| crystal | symmetry | theory | effective density of states in the valence band at 300 K [cm^-3] | energy separation to the next valence band of the same spin [eV] | energy distance to the opposite-spin VBM [eV] |
|---|---|---|---|---|---|
| CeGdH₂Br₄ | P6̄m2, hexagonal | r2SCAN+rVV10 | 8.4e+20 | 2.14 | 1.82 |
| KLiMn₂F₆ | R3, rhombohedral | r2SCAN+U | 2.6e+21 | 0.00 | 0.10 |